GaN, Sc–Mn complex (Sc_Ga–Mn_Ga), charge -1, spin 5/2, about Cs symmetry, nucleus: Ga with 4 N at 1.90 to 1.97 Å, 3.18 Å from the atom with the most spin, mean of 2 alike; r2SCAN on HSE06 geometries (remark: the isotropic part lacks core polarization; in a test radical the isotropic part was over 25% off the all-electron value); gallium-69 contact hyperfine constant 9.31 MHz; ⁶⁹Ga anisotropic hyperfine parameter b (A∥ = a + 2b) 0.60 MHz